Computed values

Q: What does r²SCAN+rVV10 give for the reaction Si-O + NH3 → Si-NH2 + H-O of one molecule with one Si-O bond in borophosphosilicate glass with a 3:2:14 molar ratio of boron to phosphorus to silicon (model composition Si₂₈B₆P₄O₇₅) (at one 1.66 Å bond picked for a low transition state, with the attacked Si bonded to 4 O, and the leaving O to 1 P and 1 Si at an angle of 123° to the bond) (remark: this method missed its lab check on reaction energies; the glass is a bond-switching model; other bonds change too; includes a lasting rearrangement of the glass)?
A: The free energy change of the reaction at 25 °C with every gaseous species at 1 bar is 0.45 eV, the free energy change of the reaction at 400 °C with every gaseous species at 1 bar is 1.04 eV and the free energy change of the reaction at 900 °C with every gaseous species at 1 bar is 1.77 eV.

Task: estimate the r²SCAN+rVV10 result for the reaction Ti-O + HF → Ti-F + H-O of one molecule with one Ti-O bond in a-TiO₂ (at one 1.92 Å bond picked as typical, with the attacked Ti bonded to 6 O, and the leaving O to 3 Ti at angles of 97° and 155° to the bond) (remark: this method missed its lab check on reaction energies; a learned potential made the glass; the search is unsure in glasses with a metal; the molecule splits at another bond first; the attacked bond doesn't fully break).
Answer: free energy change of the reaction at 25 °C with every gaseous species at 1 bar 0.29 eV, free energy change of the reaction at 400 °C with every gaseous species at 1 bar 0.89 eV and free energy change of the reaction at 900 °C with every gaseous species at 1 bar 1.66 eV

Q: What does r²SCAN+rVV10 give for the reaction Si-H + H2 → Si-H + H2 of one molecule with one Si-H bond in hydrogenated amorphous silicon nitride (SiN:H) with 20% H (modelled as Si44N62H26) (at one 1.47 Å bond picked as typical, with the attacked Si bonded to 1 H and 3 N, and the leaving H to 1 Si) (remark: this method missed its lab check on reaction energies; the glass is a bond-switching model; an exchange, so it measures only a rearrangement of the glass)?
A: The G(products) − G(reactants) at 25 °C with the by-product in the gas phase and each gas at 1 bar is 0.00 eV, the G(products) − G(reactants) at 400 °C with the by-product in the gas phase and each gas at 1 bar is 0.00 eV and the G(products) − G(reactants) at 900 °C with the by-product in the gas phase and each gas at 1 bar is 0.00 eV.

Q: What does r²SCAN+rVV10 give for the reaction Si-O + H2 → Si-H + H-O of one molecule with one Si-O bond in fluorosilicate glass (SiOF) with 7% F (modelled as Si36F8O68) (at one 1.62 Å bond picked for a low transition state, with the attacked Si bonded to 1 F and 3 O, and the leaving O to 2 Si at an angle of 122° to the bond) (remark: this method missed its lab check on reaction energies; the glass is a bond-switching model)?
A: The free energy change of the reaction at 25 °C with every gaseous species at 1 bar is 1.66 eV, the free energy change of the reaction at 400 °C with every gaseous species at 1 bar is 2.12 eV and the free energy change of the reaction at 900 °C with every gaseous species at 1 bar is 2.73 eV.

Q: What does r²SCAN+rVV10 give for the reaction Si-N + H2O → Si-OH + H-N of one molecule with one Si-N bond in a-Hf₂Si₂O₅N₂ (at one 1.69 Å bond picked for a low transition state, with the attacked Si bonded to 3 O and 1 N, and the leaving N to 1 Si and 3 Hf at angles of 95°, 97° and 138° to the bond) (remark: this method missed its lab check on reaction energies; a learned potential made the glass; other bonds change too; the search is unsure in glasses with a metal; the attacked bond doesn't fully break)?
A: The free energy change of the reaction at 25 °C with every gaseous species at 1 bar is -0.14 eV, the free energy change of the reaction at 400 °C with every gaseous species at 1 bar is 0.49 eV and the free energy change of the reaction at 900 °C with every gaseous species at 1 bar is 1.29 eV.

Task: estimate the r²SCAN+rVV10 result for the reaction Si-N + H2O → Si-OH + H-N of one molecule with one Si-N bond in amorphous SiOCN with 11% H (modelled as Si40O40N18C10H14) (at one 1.68 Å bond picked for a low transition state, with the attacked Si bonded to 3 O and 1 N, and the leaving N to 1 H and 2 Si at angles of 118° and 125° to the bond) (remark: this method missed its lab check on reaction energies; the glass is a bond-switching model; the attacked bond doesn't fully break).
Answer: free energy change of the reaction at 25 °C with every gaseous species at 1 bar -0.46 eV, free energy change of the reaction at 400 °C with every gaseous species at 1 bar 0.18 eV and free energy change of the reaction at 900 °C with every gaseous species at 1 bar 1.01 eV

Q: What does r²SCAN+rVV10 give for the reaction Si-O + H2O → Si-OH + H-O of one molecule with one Si-O bond in amorphous organosilicate dielectric (SiCOH) averaging 0.67 methyl groups per silicon atom (simulated as Si₂₇C₁₈O₄₅H₅₄) (at one 1.64 Å bond picked for a low product, with the attacked Si bonded to 3 O and 1 C, and the leaving O to 2 Si at an angle of 140° to the bond) (remark: this method missed its lab check on reaction energies; the glass is a bond-switching model)?
A: The free energy change of the reaction at 25 °C with every gaseous species at 1 bar is 0.06 eV, the free energy change of the reaction at 400 °C with every gaseous species at 1 bar is 0.67 eV and the free energy change of the reaction at 900 °C with every gaseous species at 1 bar is 1.44 eV.

Task: estimate the r²SCAN+rVV10 result for the reaction Si-O + NH3 → Si-NH2 + H-O of one molecule with one Si-O bond in a-SiO₂ (at one 1.65 Å bond picked for a low transition state and for a low product, with the attacked Si bonded to 4 O, and the leaving O to 2 Si at an angle of 157° to the bond) (remark: this method missed its lab check on reaction energies; a learned potential made the glass).
Answer: free energy change of the reaction at 25 °C with every gaseous species at 1 bar 0.24 eV, free energy change of the reaction at 400 °C with every gaseous species at 1 bar 0.88 eV and free energy change of the reaction at 900 °C with every gaseous species at 1 bar 1.67 eV